crystal, system, theory, computed Ge–O(phenol) bond length [Å], length of the bond between Ge and the ring N of the ligand [Å], min. bond length (Ge-OH) [Å], maximum Ge–O bond length to a hydroxide ligand [Å]
aqueous [Ge(C9H6NO)(OH)3], "trigonal bipyramidal, singlet, ligand bound by 1 phenolic O and 1 ring N; ligand, in any protonation state: 8-hydroxyquinolinate", B3LYP-D4/C-PCM with no outer waters, 1.864, 2.079, 1.805, 1.839